DFT results

Within DD-PBE0 on HSE06 geometries, an aluminum-on-titanium substitution paired with a hydrogen interstitial (Al<sub>Ti</sub>–H<sub>i</sub>) in rutile (TiO<sub>2</sub>) (charge -1, spin 1/2, about C1 symmetry, nucleus: Ti with 6 O at 1.87 to 2.05 Å, 2.89 Å from the atom with the most spin) (remark: hardly checked against measurements for such a metal; much of the isotropic part may be the PAW potential's error; the orbital term is left out, and may be large) is found to have a ⁴⁷Ti isotropic hyperfine coupling constant of 2.58 MHz.
SiH<sub>2</sub>Cl* on Si-terminated tetragonal WSi<sub>2</sub>(112) with W* preadsorbed at 18.5 nm⁻² (lateral cell area: 1.24 nm²) was studied in rev-vdW-DF2 (remark: this method missed its lab check on clean surfaces; an adsorbed state may be short-lived; the layer is metastable), where its ΔE<sub>form</sub> with SiH<sub>4</sub>, HCl and H<sub>2</sub> gases as the energy reference equals -3.79 eV and its ΔE<sub>ads</sub> relative to the clean surface (positive = weaker adsorption) equals -2.09 eV.
A tin-on-indium substitution paired with an oxygen vacancy defect (SnIn–VO) in bixbyite In<sub>2</sub>O<sub>3</sub> in Ia-3 (In sublattice position coordinated by 6 O atoms, mean separation 2.19 Å, total spin magnetization 0 μB (charge state +3), 1 μB (charge state +2)) was studied in HSE06 hybrid DFT (remark: one charge is never the lowest (negative U); the pair isn't bound at some charges; the host also self-traps holes; such energies were too low in their lab check), where its vertical emission energy for recombination of a valence band hole with the defect in charge state +2 equals 1.63 eV.
The band of the O-H stretch of OH bonded to two Hf (one mode per cell) at the reacting site before the step O-MoF5* + H2O → O-MoF4(OH)* + HF (earlier: MoF6 binds at O-H and loses F as HF) on hydroxylated monoclinic HfO2(-111), with 2.3 terminal OH and 2.3 bridging OH per nm² (1.3 nm² cell) was studied in DFT (PBEsol) (remark: other bonds also changed, which the equation doesn't show), where its d<sub>avg</sub> of the bonds involved in the stretching mode equals 0.970 Å.
Within DFT (PBEsol), wurtzite-type AlN with calcium substituted on 16.7% and zirconium on 16.7% of the cation sites ((0001) epitaxial film, biaxial strain of -3%, alloy modelled by one Al<sub>32</sub>Ca<sub>8</sub>Zr<sub>8</sub>N<sub>48</sub> SQS, spatially uniform P reversal passing through hexagonal BN-like layers) (remark: not checked against measurements; the saddle didn't fully converge) is found to have a ferroelectric switching barrier of 421.8 meV per formula unit.
An O atom (bonded to 2 Ga and 1 Zn; 2.63 Å from the defect) at an O vacancy (charge +2; the missing O was bonded to 2 Ga and 1 Zn; nearest metals Ga at 1.9 Å, Ga at 2.1 Å, Zn at 2.5 Å, Ga at 3.4 Å and Ga at 3.5 Å) in a-Ga-Zn-O (cation ratio Ga:Zn = 2:1) was studied in LAK on r2SCAN geometries (remark: such values missed their lab check; a learned potential made the glass), where its oxygen-17 quadrupolar coupling C_Q equals 4.69 MHz.
Within ωB97M-V//ωB97X-D3(BJ), the gas-phase protolysis SiBr4 + CH3CH(CH3)OH → SiBr3OCH(CH3)2 + HBr (remark: this method missed its lab check on activation energies; part of the path wasn't followed, so the barrier may be higher) is found to have an activation enthalpy at 298 K relative to the separated reactants on the singlet surface of 43.3 kJ mol⁻¹.
Within LAK with a full core hole on r2SCAN geometries, an O atom (neighbours Zn at 2.05 Å (which has 5 O), In at 2.13 Å (6 O), In at 2.15 Å (6 O), In at 2.17 Å (6 O)) in a-In-Zn-O (cation ratio In:Zn = 2:1) (pristine, quenched model 3, 1 eV broadening, energies calibrated against the measured ZnO peak) (remark: not checked against measurements; a learned potential made the glass) is found to have an O K-edge XAS peak cross-section (1st of 2 peaks) of 0.84 Mb and a peak absorption cross section at the oxygen K edge (2nd peak out of 2) of 0.79 Mb.